Q: What does r2SCAN on r2SCAN+rVV10 geometries give for an N atom (in C16H41HfN4; bonded to H, 2 C and Hf; donating an H bond to O) of reacted Hf(NEt2)4 (turned into C16H41HfN4 (with H from the slab, on O)) on am-SiO2 with a surface OH concentration of 4.1 per nm² (surface concentration Γ = 0.34 nm⁻²) (remark: one small patch, and a learned potential made the glass; the surface is metastable, as it has a lower form; other products may be lower)?
A: The N Bader charge (ground state) is -1.18 e, the atoms-in-molecules (AIM) charge on N with the core vacancy present and its charge counted is -1.20 e and the change in adsorbate Bader electron population from the ground state to the core-hole state (overestimates electron transfer) is 0.06.

Q: What does DFT-r2SCAN give for an O atom (bonded to 1 Ga and 2 Zn; to 1 In and 3 Zn without the defect; 2.60 Å from the defect) at interstitial H (charge -1; as a hydroxyl; nearest metals Zn at 2.4 Å, Ga at 2.4 Å, Zn at 2.6 Å, Ga at 2.9 Å and Zn at 3.2 Å) in amorphous InGaZnO_x (In/Ga/Zn molar ratio 1/3/6) (remark: such values missed their lab check; a learned potential made the glass; it may ionize in a larger cell; metals trap two of the electrons, and in HSE06 such forms are almost never as stable as charge +1; the sign means little, as η is near 1)?
A: The ¹⁷O QCC (C_Q) is 3.48 MHz and the asymmetry parameter η of the electric field gradient tensor is 0.91.

Task: estimate the HSE06 on r2SCAN+rVV10 geometries result for Gd-substituted wurtzite AlN (8.33% cation-site substitution) (film orientation (0001), -2% biaxial strain, Al44Gd4N48 simulation cell, one quasi-random structure) (remark: this method missed its lab check; 4f levels left out).
Answer: theoretical energy gap (counting any defect levels) 5.0 eV

Task: estimate the RPBE//r2SCAN+rVV10 result for the removal of one surface atom as Cu(g) on initially unpassivated copper (110) surface with oxygen adsorbed to an areal density of 5.6 atoms/nm² (surface area of 0.72 nm² per cell) (remark: not checked against measurements; a rebuilt layer, which a real surface needn't reach; an upper bound).
Answer: lowest removal energy found among the sites, with any ligands supplied by the surface 2.89 eV

Q: What does DD-PBE0 give for interstitial O in amorphous In-Ga-Zn oxide (In:Ga:Zn = 10:1:1) (at a site where it rests at charge 0 as a peroxide ion, with O bonded to In at 2.23 Å, In at 2.25 Å, and O bonded to Zn at 1.97 Å, In at 2.26 Å, In at 2.41 Å) (remark: a learned potential made the glass; not checked against measurements, and a related check on crystals missed; a single hole may be bound too weakly; one site in one model)?
A: The (0/-) CTL below the CBM is 0.45 eV, the (-/2-) CTL below the CBM is 0.91 eV, the (0/-) CTL above the VBM is 2.31 eV and the (-/2-) CTL above the VBM is 1.85 eV.

Task: estimate the DFT-r2SCAN result for Na_Al in zinc blende AlP (remark: this charge state isn't settled).
Answer: Bader charge on Na for defect charge state q = +1 0.83 e and Bader charge on Na for defect charge state q = 0 0.79 e

Task: estimate the rev-vdW-DF2 result for SiCH3 adsorbed on the Co/Si termination of CoSi2(110) (remark: this method missed its lab check).
Answer: formation energy referenced to gas-phase CH4, SiH4 and H2 -0.70 eV

Q: What does transition-state theory on r2SCAN+rVV10 give for an isolated gold adatom at a B step on Au(111) (remark: this method missed its lab check on barriers)?
A: The per-path rate constant for adatom hopping on the terrace at 25 °C is 2.9e+10 s⁻¹ and the per-path rate constant for adatom hopping on the terrace at 100 °C is 6.2e+10 s⁻¹.